First-principles data

r2SCAN on HSE06 geometries gives a strontium–vacancy defect pair (Sr$_\text{Hf}$–V$_\text{O}$) in orthorhombic HfO$_2$ (hafnium oxide) (Pca2$_1$, orthorhombic) (charge +1, spin 1/2, on the O site with 3 Hf at a mean 2.10 Å, about C1 symmetry, nucleus: O with 3 Hf at 2.12 to 2.16 Å and 1 Sr at 2.72 Å, 2.66 Å from the atom with the most spin) (remark: this charge is never the stable one; the electron may be partly the host's own) a net spin on the atom (in its Voronoi cell) of 0.026 electrons.

r2SCAN+rVV10 gives the reaction In-O + H2S → In-SH + H-O of one molecule with one In-O bond in vitreous InGaZnO$_4$ (at one representative 2.13 Å In–O bond, attacked In coordinated by 6 O, leaving O by 1 Ga and 2 In at 98° and 136° to that bond) (remark: a learned potential made the glass) a calculated gap of the cell at Γ (before the molecule comes) of 1.32 eV.

GGA-PBEsol predicts that a single Zn adatom on bare RuO2(110) (unreacted with the surface) (remark: the same calculation in r2SCAN+rVV10 missed its lab check; the slab's magnetism may be an artefact) has a binding energy against the free atom (positive if bound) of 1.20 eV.

r2SCAN ΔSCF on r2SCAN+rVV10 geometries gives an O atom (in C2H3O2; bonded to C, and to In of the surface; accepting an H bond from O) of reacted acetic acid (split into C2H3O2 (on In) and H (on O)) on surface-hydroxylated bixbyite-structured In$_2$O$_3$(111) bearing 3.4 bridge-bonded OH per nm² (0.56 nm⁻² coverage) (remark: not checked against measurements; other products may be lower) a core-level O 1s binding-energy shift (relative to O bonded to C in gaseous AcOH) of -1.80 eV, an initial-state part of the O 1s shift (relative to O bonded to C in gaseous AcOH) of 0.23 eV and a final-state (screening) part of the O 1s shift (relative to O bonded to C in gaseous AcOH) of -2.03 eV.

r2SCAN ΔSCF on r2SCAN+rVV10 geometries predicts that a C atom (bonded to 3 H and C; one of 8 alike) of intact adsorbed Ti(OiPr)4 on bare Mo(110) (coverage 0.65 per nm²) (remark: its lab check passed, but had no case like this) has a core-level C 1s binding energy (from the Fermi level, calibrated to one measured line) of 285.23 eV.

r2SCAN+rVV10 on rescaled r2SCAN geometries gives a carbon interstitial defect (C$_\text{i}$) in cubic PtAl$_2$ (platinum dialuminide) (Fm$\bar{3}$m, cubic) (C_Pt plus the kicked-out Pt atom, p_CH$_4$ = p_H$_2$ = 1 bar, competing compounds not considered) (remark: not checked against measurements; the lowest interstitial has a host atom off its site, which may take a high barrier to reach; in the undisturbed crystal it would dissolve less, bind to vacancies more strongly and perhaps move faster) a log10 of the solubility in C atoms per host atom (100 °C) of -33.4, a log10 of the solubility in C atoms per host atom (400 °C) of -15.5 and a log10 of the solubility in C atoms per host atom (800 °C) of -6.9.

RPBE//rev-vdW-DF2 gives the surface reaction SiFCH$_3$(a) → CH$_3$(a) + SiF(a) on NiSi(010) terminated by both Ni and Si atoms (cell with b < a < c) an activation barrier from the adsorbed reactant of 0.74 eV.

GGA-PBEsol predicts that neodymium- and tantalum-doped TiO$_2$ anatase (1 Nd and 1 Ta in place of titanium in 16 formula units) (most favorable arrangement found, P1 symmetry, no external stress, a ≤ b in the ideal anatase frame) (remark: not checked against measurements; functionals disagree on whether it's polar; includes local shifts around the defects) has a mean polar displacement of Ti along a of 0.020 Å, a mean polar displacement of Ti along b of 0.008 Å and a mean polar displacement of Ti along c of 0.029 Å.

r²SCAN gives a Ga atom (bonded to 4 O; 3.48 Å from the defect) at an O vacancy (charge +2; the missing O was bonded to 3 Ga; nearest metals Ga at 1.8 Å, Ga at 2.0 Å, Ga at 2.3 Å, Ga at 2.5 Å and Ga at 3.2 Å) in amorphous In-Ga oxide (In:Ga = 1:5) (remark: such values missed their lab check; a learned potential made the glass; includes a lasting rearrangement of the glass) a quadrupole coupling C_Q of ⁷¹Ga of 21.7 MHz and a field-gradient asymmetry η of 0.52.

r2SCAN on HSE06 geometries gives Li on Al's site next to Zn on Al's site in wurtzite AlN (P63mc) (charge 0, spin 3/2, about Cs symmetry, nucleus: N with 3 Al at 1.86 to 1.87 Å and 1 Li at 2.02 Å, 3.29 Å from the atom with the most spin) a quadrupole coupling eQVzz/h of ¹⁴N of 0.90 MHz and a net spin on the atom (in its Voronoi cell) of 0.215 electrons.

r2SCAN+rVV10 predicts that one triplet O2 molecule in vitreous ZrO$_2$ (most favorable site in one cell, center to nearest glass atom 2.26 Å before insertion, shortest contact after insertion 2.31 Å for O–O) (remark: not checked against measurements; a learned potential made the glass; the search can miss sites where the gas takes an electron or reacts) has a solution energy (from the free gas, negative if bound) of 0.59 eV and a zero-point correction to the solution energy of 0.06 eV.

DD-PBE0 on HSE06 geometries gives ruthenium on the titanium site (Ru$_\text{Ti}$) in rutile titanium dioxide (P4$_2$/mnm, tetragonal) (charge +2, spin 1, about C2 symmetry, nucleus: Ti with 6 O at 1.83 to 2.12 Å, 3.04 Å from the atom with the most spin, mean of 2 alike) (remark: not checked against measurements) a quadrupole coupling eQVzz/h of ⁴⁷Ti of -15.9 MHz.

r2SCAN molecular dynamics predicts that the recoil ejection of O from the surface of bare amorphous Al2O3 (kick along the outward normal to the O atom, which has 3 O-Al bonds to the surface and lies 0.71 Å below the highest atom, 1.11 nm² cell at 0 K) (remark: not checked against measurements; a learned potential made the glass) has a threshold recoil energy of 11.9 eV and a ratio of the threshold recoil energy to the frozen-atom removal energy of 1.29.

harmonic transition-state theory on optB88-vdW//rev-vdW-DF2 predicts that Ru(CO)$_5$* → Ru(CO)$_4$* + CO* on NH/Ru(0001) (NH precoverage = 7.5 nm⁻²) (supercell area of 1.59 nm²) (remark: the same calculation in rev-vdW-DF2 missed its lab check on clean surfaces' barriers; a ligand is bound by another atom than usual; an adsorbed state may be short-lived; it may split as it lands; the layer has a lower arrangement that the search missed; may be too fast, as any rise to the separated fragments isn't counted) has a log10 of the forward rate constant in s⁻¹ (200 °C) of 12.4, a log10 of the forward rate constant in s⁻¹ (300 °C) of 12.5 and a log10 of the forward rate constant in s⁻¹ (400 °C) of 12.6.

rev-vdW-DF2//r2SCAN+rVV10 gives the etch step (*Ge)(*GeH)2Ge(OCH3) + HCl(g) → (*Ge)(*GeH)GeCl(OCH3) + *GeH2 (HCl breaking the Ge-Ge chain bond) on hydrogen-terminated germanium (110) with one Ge-H bond per top-layer atom (cell area 1.36 nm²) (remark: r2SCAN+rVV10 missed its lab check on barriers) an activation barrier (from the adsorbed state) of 1.71 eV, a transition-state energy (relative to the separated reactants) of 1.36 eV and a reverse barrier of 0.80 eV.

r²SCAN predicts that an In atom (bonded to 5 O at 2.05 to 2.24 Å) in amorphous indium gallium oxide with an atomic In:Ga ratio of 1:2 (pristine structure from quench run 6) (remark: such values missed their lab check, which had only other elements; a learned potential made the glass) has a quadrupole coupling C_Q of ¹¹⁵In of -282 MHz and a field-gradient asymmetry η of 0.89.

r2SCAN+rVV10//rev-vdW-DF2 gives the elementary step AlH$_2$(CH$_3$)* → AlH(CH$_3$)* + H* on the Al/Cu-terminated η2-CuAl(001) surface, with cell axes ordered b < c < a (remark: the same calculation in rev-vdW-DF2 missed its lab check) an activation barrier from the adsorbed reactant of 0.77 eV and an energy of the transition state relative to the gas-phase reactant of -1.70 eV.

rev-vdW-DF2 gives the Si$_2$Cl$_6$ adsorbate on the Si termination of CoSi$_2$(111) with an existing PF$_3$ adlayer (1.8 PF$_3$ nm⁻²) (supercell area of 1.12 nm²) (remark: this method missed its lab check on clean surfaces) an adsorption energy (negative if bound) of -0.61 eV and a change in adsorption energy from the clean surface (positive if weaker) of -0.12 eV.

ωB97M-V//ωB97X-D3(BJ) predicts that the gas-phase ion-pair formation e⁻ + SnMe(NMe2)3 → SnMe(NMe2)2⁻ + NMe2⁺ (rearranged) + e⁻ (remark: not checked against measurements) has a thermochemical threshold energy at 0 K of 6.30 eV.

DD-RSH-CAM gives Ge on Se's site in orthorhombic Sb2Se3 (Pnma) (on the 4c site with 3 Sb neighbours at a mean 2.87 Å) (remark: a further charge may be stable) a highest stable charge of 4 e and a lowest stable charge of -2 e.

rev-vdW-DF2//r2SCAN+rVV10 gives Ta(NtBu)(NEt2)3 adsorbed on bare GaAs(110) (adsorbed as the whole molecule, 0.55 per square nanometre) (remark: the same calculation in r2SCAN+rVV10 missed its lab check) an adsorption energy (negative if bound) of -1.06 eV.

rev-vdW-DF2 predicts that Cr(C$_5$H$_5$)(CO)$_3$H(cr) (molecular solid, P21/c, 4 f.u. per primitive cell) (remark: this method missed its lab check on differences between like compounds; melting and decomposition are ignored; this method overstates metal-organics' vapor pressures, on average over tenfold; this functional's sublimation energies depend on the pseudopotentials) has a log10 of the vapor pressure in Pa (0 °C) of 0.0, a log10 of the vapor pressure in Pa (25 °C) of 1.3, a log10 of the vapor pressure in Pa (50 °C) of 2.4, a log10 of the vapor pressure in Pa (100 °C) of 4.1 and a sublimation temperature at a vapor pressure of 1 Torr of 317 K.

LAK with a full core hole on r2SCAN geometries predicts that an O atom (neighbours Zn at 1.89 Å (which has 4 O), Zn at 1.95 Å (4 O), Zn at 1.97 Å (4 O), Zn at 2.07 Å (4 O); 3.86 Å from the defect) at an O vacancy (charge 0; the missing O was bonded to 2 In and 2 Zn; nearest metals In at 1.5 Å, Zn at 2.0 Å, In at 2.5 Å, Zn at 2.5 Å and Zn at 3.3 Å) in amorphous In-Zn oxide (In:Zn = 1:5) (1 eV broadening, energy scale calibrated to ZnO's measured peak) (remark: not checked against measurements; a learned potential made the glass; includes a lasting rearrangement of the glass) has a peak cross-section of the O K-edge absorption (1st of 2 peaks) of 0.97 Mb and a peak cross-section of the O K-edge absorption (2nd of 2 peaks) of 0.47 Mb.

r²SCAN gives a V_O–2F complex near the SiO$_2$/GaN(1$\bar{1}$00) interface (z = 0.7 Å into amorphous SiO$_2$, with z = 0 at interface 1) (remark: one site in one model; not checked against measurements) a binding energy (positive if bound) relative to 2 free F atoms (charge +1 before and after) of 9.59 eV, a binding energy (positive if bound) relative to 2 free F atoms (charge 0 before and after) of 9.73 eV, a binding energy (positive if bound) relative to 2 free F atoms (Fermi level at the VBM of GaN) of 9.59 eV, a binding energy (positive if bound) relative to 2 free F atoms (Fermi level at mid-gap of GaN) of 9.73 eV and a binding energy (positive if bound) relative to 2 free F atoms (Fermi level at the CBM of GaN) of 9.73 eV.